Simulation summary

At the ωB97M-V//ωB97X-D3(BJ) level, gaseous MnBr(CO)5 (name: bromopentacarbonylmanganese) shows a Mn 3d contribution to the orbital from which the electron is removed in vertical ionisation of 66 %, a Br 4p contribution to the orbital from which the electron is removed in vertical ionisation of 20 %, an O 2p contribution to the orbital from which the electron is removed in vertical ionisation of 8 %, a C 2p contribution to the orbital from which the electron is removed in vertical ionisation of 5 % and a root-mean-square radius of the orbital emptied on vertical ionisation of 1.7 Å. According to ωB97M-V//ωB97X-D3(BJ), gaseous MnCl(CO)3 (name: tricarbonylchloromanganese) has a Mn 3d contribution to the orbital from which the electron is removed in vertical ionisation of 60 %, an O 2p contribution to the orbital from which the electron is removed in vertical ionisation of 14 %, a C 2p contribution to the orbital from which the electron is removed in vertical ionisation of 11 %, a Cl 3p contribution to the orbital from which the electron is removed in vertical ionisation of 9 % and a root-mean-square radius of the orbital emptied on vertical ionisation of 1.6 Å.